Simulation summary

CoCu2O5Sc (C2/m) by r2SCAN+U => maximum atomic magnetic moment μ_max 2.94 Bohr magnetons, magnetization 0.00 T, energetic preference for ferromagnetism over the lowest-lying alternative ordering -4 meV per magnetic atom